[LAK] CrB-type ZrAl (space group Cmcm) (remark: not checked against measurements): ballistic conductance per unit area across the (001) plane = 0.407 ×10¹⁵ S/m², ballistic conductance per unit area across the (100) plane = 0.813 ×10¹⁵ S/m², ballistic conductance per unit area across the (010) plane = 0.398 ×10¹⁵ S/m², ballistic conductance per unit area across the (110) plane = 0.789 ×10¹⁵ S/m², ballistic conductance per unit area across the (101) plane = 0.712 ×10¹⁵ S/m², ballistic conductance per unit area across the (011) plane = 0.407 ×10¹⁵ S/m²
[RPBE//rev-vdW-DF2] SiH3I* on the Ni-terminated δ-Ni2Si(100) surface (axes b < a < c) (remark: the same calculation in rev-vdW-DF2 missed its lab check on binding energies): adsorption free energy in the harmonic approximation at 200 °C and 10 Pa = -0.15 eV, adsorption free energy in the harmonic approximation at 300 °C and 10 Pa = 0.11 eV, adsorption free energy in the harmonic approximation at 400 °C and 10 Pa = 0.37 eV
[optB88-vdW//rev-vdW-DF2] adlayer of iPr-amd on Co/Si-terminated CoSi(100), 1.56 nm² cell, iPr-amd: N,N'-diisopropylacetamidinate (remark: not checked against measurements; a forced packing, past saturation): Ē_f per adsorbate (θ = 2.6 nm⁻², zero of energy: CH4(g), NH3(g), H2(g)) = 5.95 eV
[B2GP-PLYP-D3(BJ)//ωB97X-D3(BJ)] gas-phase dissociative attachment (e + SiH(NCO) → NCO + SiH⁻) (remark: not checked against measurements): thermodynamic threshold (T = 0 K) = 3.64 eV
[LAK on r2SCAN geometries] am-Ga2O3, O atom (bonded to 3 Ga; 3.70 Å from the defect) at an O vacancy holding two H (charge +2; as one H on metal and a hydroxyl; the missing O was bonded to 3 Ga; nearest metals Ga at 1.8 Å, Ga at 1.9 Å, Ga at 2.4 Å, Ga at 3.1 Å and Ga at 3.5 Å) (remark: such values missed their lab check; a learned potential made the glass): ¹⁷O quadrupolar coupling constant C_Q = 4.83 MHz
[ωB97M-V//ωB97X-D3(BJ)] gaseous NbF2Cl2⁻, anion of: dichlorodifluoroniobium (remark: a ground state's spin is unsure): 2S+1 (ground state) = 3
[r2SCAN] amorphous InGaZnO4 with a low mass density of 5.53 g cm⁻³, O atom (bonded to 1 In and 2 Ga; 3.15 Å from the defect) at an O vacancy (charge +2; the missing O was bonded to 2 In and 1 Ga; nearest metals In at 2.5 Å, Ga at 3.0 Å, In at 3.0 Å, Zn at 3.1 Å and In at 3.3 Å) (remark: such values missed their lab check; a learned potential made the glass; the sign means little, as η is near 1): ¹⁷O quadrupolar coupling constant C_Q = 4.32 MHz, EFG asymmetry parameter η = 0.93
[PBEsol + transition-state theory with r2SCAN vibrations] the Nb vacancy on Al-terminated D022 Al3Nb(110), ideal cut, lowest-energy termination (remark: the same calculation in r2SCAN missed its lab check on pure metals' adatoms; a lower path may exist; an unusually large prefactor, for which the harmonic approximation is untested): log10 of the in-plane defect diffusivity perpendicular to [-110] in cm²/s at 300 °C = -39.5, base-10 logarithm of the surface mass-transport coefficient δD in cm³ s⁻¹ across [-110] at 100 °C, stoichiometric material = -95.6, base-10 logarithm of the surface mass-transport coefficient δD in cm³ s⁻¹ across [-110] at 300 °C, stoichiometric material = -63.8, base-10 logarithm of the surface mass-transport coefficient δD in cm³ s⁻¹ across [-110] at 400 °C, stoichiometric material = -55.0
[ωB97M-V//ωB97X-D3(BJ)] the gas-phase dissociative ionization e⁻ + InF3(CO) → InF3 + CO⁺ + 2 e⁻ (remark: not checked against measurements): thermodynamic threshold (T = 0 K) = 14.68 eV
[r2SCAN+rVV10] Ca-Nb co-doped wurtzite GaN with 4.17% Ca and 2.08% Nb on the cation sites, fully relaxed Ga45Ca2NbN48 supercell, one special quasi-random structure: mean Born effective charge of N, ⊥ c = -2.66 e, mean Born effective charge of nitrogen parallel to the c axis = -2.80 e
[r2SCAN with semicore states] non-crystalline In–Ga–Zn oxide with [In]:[Ga]:[Zn] = 2:2:1, In atom (bonded to 5 O at 2.06 to 2.28 Å), quenched structure 3, no defects (remark: such values missed their lab check, which had only other elements; a learned potential made the glass): ¹¹⁵In quadrupolar coupling constant C_Q = -197 MHz
[r2SCAN] Gd-doped wurtzite Al0.83Sc0.17N with Gd on 8.33% of cation sites, cell relaxed to zero stress, single Al36Sc8Gd4N48 SQS, lowest-energy polarization inversion path found with no imposed uniformity, 48 f.u. (remark: not checked against measurements): energy barrier to polarisation reversal, ΔE_b = 60.7 meV per formula unit
[RPBE//rev-vdW-DF2] RuCl2(CO)3 adsorbed on Ru(0001) (remark: the same calculation in rev-vdW-DF2 missed its lab check; some starts fell apart, so it may be short-lived): surface binding energy of the adsorbate, E_b (negative if bound) = -2.70 eV, energy of formation from Ru(s), CH4(g), H2O(g), HCl(g) and H2(g) = 3.40 eV
[LDA] Zn-Si co-doped wurtzite AlN with 16.7% Zn and 16.7% Si on the cation sites, (0001) film, biaxial strain ε = -3%, one quasi-random cation arrangement in an Al32Zn8Si8N48 cell (remark: not checked against measurements): c-axis longitudinal speed of sound under open-circuit conditions = 10.82 km s⁻¹
[PBEsol ΔSCF on r2SCAN+rVV10 geometries] F-terminated amorphous Al2O3 (7.2 F nm⁻²), surface O atom (bonded to 3 Al; 2.1 Å below the surface's top heavy atom; one of 7 alike) (remark: its lab check passed, but had no case like this; one small patch, and a learned potential made the glass; the surface is metastable, as it has a lower form): O 1s ionization potential (IP, relative to vacuum, aligned to one experimental line) = 537.59 eV, oxygen 1s core-electron binding energy shift (ΔCEBE) from the same level in the substrate = -0.15 eV
[ωB97X-D3(BJ)] gaseous Ti(NH2)2⁻, doublet, anion of: diamidotitanium: Hirshfeld charge on Ti = -0.32 e, sum of Hirshfeld atomic charges within each amido ligand = -0.34 e, integrated spin density on the Ti atom (Hirshfeld partitioning) = 1.04, ρ_spin(Hirshfeld) per NH₂ ligand = -0.02
[ωB97M-V with measured sublimation enthalpies] reaction IrCp(CO)2(g) + 5/6 O3(g) → Ir(s) + 5/6 CpH(g) + 17/6 CO(g) + 5/6 O2(g) (remark: this method missed its lab check): reaction enthalpy at 298 K = -2.00 eV
[optB88-vdW//r2SCAN+rVV10] amorphous SiO2 surface bearing 4.1 OH groups per nm², diethylzinc adsorbed on a full inhibitor layer of (dimethylamino)trimethylsilane (bound by SiMe3(NMe2) + H* → SiC3H9* + C2H7N; 2.8 per nm²), 1.45 nm² supercell (remark: not checked against measurements; one patch of a glass that a learned potential made; the slab has a lower form): non-dissociative adsorption energy (negative if bound) = -0.70 eV
[HSE06 on r2SCAN geometries] non-crystalline In–Ga–Zn oxide with [In]:[Ga]:[Zn] = 2:1:2, O atom (neighbours Zn at 1.97 Å (which has 4 O), In at 2.13 Å (6 O), Zn at 2.13 Å (4 O), In at 2.15 Å (5 O); 2.89 Å from the defect) at an O vacancy (charge +2; the missing O was bonded to 2 Ga and 1 Zn; nearest metals Zn at 2.1 Å, Ga at 2.3 Å, Ga at 2.8 Å, Zn at 3.1 Å and In at 3.1 Å) (remark: such values missed their lab check; a learned potential made the glass): ¹⁷O quadrupolar coupling constant C_Q = 3.17 MHz, EFG asymmetry parameter η = 0.58
[r2SCAN+rVV10] ZrO2 in non-crystalline form, one H2 molecule, most favorable site in one cell, center to nearest glass atom 2.39 Å before insertion, shortest contact after insertion 2.18 Å for H–O, no thermal motion (remark: a learned potential made the glass; for the intact gas, which may also react with the glass): net AIM charge on the molecule = -0.01 e, separation of the bonded atoms in the molecule = 0.756 Å, maximum host-atom displacement = 0.08 Å, strain energy stored in the glass = 0.05 eV
[LAK + defect scattering theory] moly disilicide (MoSi2) (space group I4/mmm, #139), rhodium dopant on a silicon site (remark: not checked against measurements; only the initial slope, as a whole at.% may add far less; may not be converged with the cell's size): isotropic average of the dilute-limit defect resistivity per at.% = 352 μΩ cm per at.%
[r2SCAN+rVV10] clean W(110), HfCl4 adsorbed on a full inhibitor layer of HCOOH (bound by HCOOH → CHO2* + ½ H2; 7.4 per nm²), 1.48 nm² supercell: minimum interatomic distance between Hf of the adsorbed molecule and O of the inhibitor layer = 2.13 Å, h(Hf) of the precursor above the uppermost heavy atom of the unperturbed layer = 2.1 Å, net charge of the adsorbed molecule by Bader charge analysis = -0.11 e
[LDA] Ruddlesden-Popper Sr2HfO4, (001) film at -2% biaxial strain, space group Pbca, the ideal Ruddlesden-Popper cell's axes a ≤ b, single domain at 0 K and fixed strain (remark: not checked against measurements): min. principal dielectric constant (static) = 13.8, intermediate principal component of the diagonalized static dielectric tensor = 21.1, largest principal static dielectric constant = 31.0
[r2SCAN] Σ3 (110) twist grain boundary in bcc Ta: minimum Ta-Ta internuclear distance = 2.81 Å